Computed values

formula; symmetry; system; functional; density of electronic states g(E) within roughly 0.4 eV on either side of the Fermi level [states/eV per atom]
Y2Zn4GaAl3; P-4m2, no. 115; substitutional Sn impurity at the Ga site, 1 in every 4 substituted; HSE06; 0.191